DFT results

Crystal & Symmetry & Case & Method & Remark & Result \\
\hline
hexagonal cadmium(II) sulfide & - & Ge_S & r2SCAN+rVV10 & - & Bader charge on Ge for defect charge state q = +4 0.90 e; Bader charge on Ge for defect charge state q = +2 0.51 e; Bader charge on Ge for defect charge state q = +1 -0.17 e; Bader charge on Ge for defect charge state q = 0 -0.33 e; Bader charge on Ge for defect charge state q = -1 -0.45 e \\
cubic aluminum antimonide & F4̄3m, No. 216 & Ge_Sb & r2SCAN+rVV10 & - & Bader charge on Ge for defect charge state q = -1 -2.22 e \\
B20 ruthenium monosilicide & - & Ge_Si & DFT (r2SCAN) & - & Bader charge on Ge for defect charge state q = 0 0.32 e \\
c-boron phosphide & - & Ge_P & DFT (r2SCAN) & - & Bader charge on Ge for defect charge state q = 0 0.48 e; Bader charge on Ge for defect charge state q = -1 0.47 e \\
cubic In₃AlAs₄ & P4̄3m, No. 215 & Ge_Al, chemically ordered alloy & r2SCAN+rVV10 & - & Bader charge on Ge for defect charge state q = +1 0.57 e \\
rhombohedral PZT 50/50 & R3m, No. 160 & Ge_Ti & DFT (r2SCAN) & this charge state isn't settled & Bader charge on Ge for defect charge state q = -2 1.41 e \\
rhombohedral indium gallium zinc oxide & R3m, No. 160 & Ge_In & DFT (r2SCAN) & - & Bader charge on Ge for defect charge state q = +1 2.47 e \\
zinc-blende gallium antimonide & F4̄3m, No. 216 & Ge_Ga & r2SCAN+rVV10 & - & Bader charge on Ge for defect charge state q = +1 0.03 e; Bader charge on Ge for defect charge state q = 0 0.05 e \\
rhombohedral BaTiO3 & R3m & Ge on Ti's site & DFT (r2SCAN) & this charge state isn't settled & Bader charge on Ge for defect charge state q = -2 1.42 e \\
C-type lanthanum(III) oxide & - & Ge_La, substitutional site 8a, coordination number 6 with O ligands, mean bond length at the site 2.45 Å & DFT (r2SCAN) & - & Bader charge on Ge for defect charge state q = +1 2.36 e; Bader charge on Ge for defect charge state q = -1 1.24 e \\
clean GeO₂(110) (rutile) & - & top Ge atom (originally bonded to 5 O) carrying 1 HCOO (the surface has 1 H on its O atoms), surface area of 1.43 nm² per cell & r2SCAN+rVV10 & sensitive to the slab's thickness & atoms-in-molecules (AIM) Bader charge of Ge 2.59 e; total net charge on the ligands (Bader) -0.63 e; outward displacement Δz of the germanium atom 0.13 Å; shortest germanium–surface bond length 1.85 Å; remaining back-bond count of the Ge atom to the surface 5 \\
wurtzite InN & P63mc & Ge on In's site & DFT (r2SCAN) & - & Bader charge on Ge for defect charge state q = +1 2.00 e \\
monoclinic InAl₇N₈ & Cm, No. 8 & Ge_Al, ordered alloy, Wyckoff position 4b, coordinated by 4 N at an average distance of 1.89 Å & DFT (r2SCAN) & - & Bader charge on Ge for defect charge state q = +1 2.05 e \\
c-boron arsenide & - & Ge_B & DFT (r2SCAN) & - & Bader charge on Ge for defect charge state q = +1 0.49 e \\
zircon-type ZrSiO₄ & - & Ge_Si & DFT (r2SCAN) & - & Bader charge on Ge for defect charge state q = 0 2.49 e \\
h-BN (monolayer, freestanding) with Ge_B and an adjacent H adatom & - & - & hybrid DFT (HSE06) & such sites, shapes and spins missed their lab check & Bader charge of the Ge atom in charge state -1 0.56 e; H–N bond length to the nearest neighbor (q = -1) 1.01 Å; Bader charge of the H atom in charge state -1 0.44 e \\
monoclinic HZO & P2₁, No. 4 & Ge_Zr, chemically ordered alloy & DFT (r2SCAN) & - & Bader charge on Ge for defect charge state q = +2 2.53 e; Bader charge on Ge for defect charge state q = 0 2.48 e; Bader charge on Ge for defect charge state q = -2 1.41 e \\